Calculated properties

Q: What does r2SCAN+rVV10//rev-vdW-DF2 give for the reaction cyclo[CCH(O)CHCHCHCH]* → cyclo[CCCH(O)CHCHCH]* + H* on Ru(10-11) (remark: the same calculation in rev-vdW-DF2 missed its lab check)?
A: The activation energy from the adsorbed reactant is 0.50 eV.

Task: estimate the rev-vdW-DF2 result for the dissociation of adsorbed Mo(CH3C(CH2)(CH3)N)((CH3)3CN) into Mo((CH3)3CN)* and CH3C(CH2)(CH3)N* on Mo(111) (remark: this method missed its lab check).
Answer: activation energy from the adsorbed reactant 1.22 eV

Q: What does RPBE//rev-vdW-DF2 give for the reaction Rh(acac)(CO)2* → Rh(CO)2* + acac* on Rh(111) precovered with 3.8 NH per nm² (1.57 nm² cell, acac: acetylacetonate)?
A: The activation energy from the adsorbed reactant is 0.96 eV, the transition-state energy referenced to the vapor-phase reactant is 0.72 eV and the ETS(covered) − ETS(clean), both relative to the gas phase is 0.49 eV.

Q: What does r2SCAN+rVV10//rev-vdW-DF2 give for *H2O2 → *OOH + *H over Ir(111) (remark: the same calculation in rev-vdW-DF2 missed its lab check; further bonds break past the saddle)?
A: The activation energy from the adsorbed reactant is 0.63 eV and the transition-state energy referenced to the vapor-phase reactant is -0.22 eV.